Simulation summary

GGA-PBEsol run on AlLuCl6 [C2] (remark: doubtful) finished: electron effective mass m* = 1.30 m₀
r²SCAN run on BiAg2LiCl6 [R3] finished: electron effective mass m* = 0.89 m₀
LDA run on SiGeO4 [Cmmm] finished: electron effective mass m* = 0.36 m₀
rVV10 run on C4H10F4GeS2 [P21/c] (remark: doubtful) finished: electron effective mass m* = 4.24 m₀
GGA-PBEsol run on chalcopyrite cadmium silicon diarsenide, -2.25% biaxial strain in the (100) plane, other dimensions held finished: electron effective mass m* = 0.07 m₀
LDA run on BaBiLiSSe2 [Cmcm] finished: electron effective mass m* = 0.27 m₀
GGA-PBEsol run on SbGa3N4 [Cm] finished: electron effective mass m* = 0.61 m₀
vdW-DF-cx run on ZnCd2SSe2 [Cmc21], +2.4% uniaxial strain along [100] finished: electron effective mass m* = 0.09 m₀